hexagonal YAu5 in P-62m, #189 was studied in HISS, where its lowest optical phonon frequency at Γ (imaginary shown as negative) equals 44.36 cm^-1.
Within N12, trigonal B2Al4P5As in P3m1, #156 ((0001) biaxial strain, ε = +1.5%) is found to have a lowest optical phonon frequency at Γ (imaginary shown as negative) of 60.78 cm^-1.
NbHfAl in Imma was studied in PET-OMat-S (machine-learned potential) (remark: doubtful: it relaxed to a cell whose proportions differ from the given one's by over 8%), where its lowest optical phonon frequency at Γ (imaginary shown as negative) equals -95.09 cm^-1.
CsCdTlF4 in I4mm was studied in PBEsol, where its lowest optical phonon frequency at Γ (imaginary shown as negative) equals -60.09 cm^-1, its orientationally averaged electronic relative permittivity εr,∞ equals 2.934, its direction-averaged n(0) equals 1.713 and its double refraction (ne − no) equals 0.012.
GaAl6N3As4 in C2/m was studied in r2SCAN, where its lowest optical phonon frequency at Γ (imaginary shown as negative) equals -39.37 cm^-1.
orthorhombic Hf2TaNbGe2 in Immm, #71 (strained +4.5% in shear between [001] and [010]) was studied in r2SCAN, where its lowest optical phonon frequency at Γ (imaginary shown as negative) equals 91.11 cm^-1.
Within PET-OMat-S (machine-learned potential), rhombohedral CsBiS2 in R3m, #160 is found to have a lowest optical phonon frequency at Γ (imaginary shown as negative) of 37.50 cm^-1.
Within PET-OMat-S (machine-learned potential), monoclinic Ca2Os2Ge2C in C2/m, #12 (cell parameters taken from Ca2Fe2Ge2C) is found to have a lowest optical phonon frequency at Γ (imaginary shown as negative) of 115.6 cm^-1.